With HSE06@PBE, we obtain for NaAgCl2 (space group P4/mmm) a calculated smallest direct gap of 4.805 eV. With HSE03, we obtain for Hf2TiSiO8 (space group I-4m2) (-2.4% uniaxial strain along [110]) a calculated smallest direct gap of 5.251 eV. With PBE, we obtain for cubic TiPbBa2O6 (space group Fm-3m) a Poisson's ratio (Hill average) of 0.252, a longitudinal speed of sound in a polycrystal of 5.720 km/s, a transverse speed of sound in a polycrystal of 3.293 km/s and an elastic Debye temperature of 446.3 K. With GFN1-xTB (tight binding), we obtain for trigonal PtS2 (space group P-3m1) (+1.6% axial strain along [1-100] at fixed cross-section) a lowest optical phonon at the zone centre (negative if imaginary) of -293.9 cm⁻¹.